DFT results

amorphous indium gallium oxide with an atomic In:Ga ratio of 1:5, Ga atom (bonded to 4 O; 2.61 Å from the defect) at interstitial H (charge -1; as a hydroxyl; nearest metals In at 2.5 Å, Ga at 2.6 Å, Ga at 2.6 Å, In at 3.0 Å and Ga at 3.2 Å)
functional: r2SCAN
remark: not checked against measurements; a learned potential made the glass; metals trap two of the electrons, and in HSE06 such forms are almost never as stable as charge +1; without the cell's charged background, about 0.2 eV higher per unit of positive charge; with the core hole its sign may differ
Ga 1s binding energy shift in the initial-state approximation, relative to the Ga mean in the pristine film: 0.20 eV
ΔE_B(Ga 1s, initial state) with respect to the same site in the defect-free cell: 0.16 eV